We ran DFT-HSE06 on Ta4TiNbFe2 [P4/mmm] (remark: doubtful: it includes the strain energy of another functional's geometry) and found that its E_f is 0.10 eV atom⁻¹.